Simulation summary

## SrOsF$_6$ in R$\bar{3}$, No. 148
PBEsol results
remark: without LO-TO splitting
highest Γ-point phonon frequency: 622 cm^-1